Formula, Symmetry, Functional, Volume [A^3/atom]
RbLiAl2Se4, P31, HSEsol, 26
CuMgAlCl6, No. 1, r2SCAN+rVV10, 22